Computed values

a-Ga-Zn-O (cation ratio Ga:Zn = 2:1), Ga atom (bonded to 4 O; 2.33 Å from the defect) at interstitial H (charge +1; as a hydroxyl; nearest metals Ga at 2.3 Å, Ga at 2.4 Å, Ga at 2.6 Å, Zn at 2.6 Å and Zn at 3.0 Å)
functional: HSE06 on r2SCAN geometries
remark: such values missed their lab check; a learned potential made the glass
⁷¹Ga C_Q: 14.9 MHz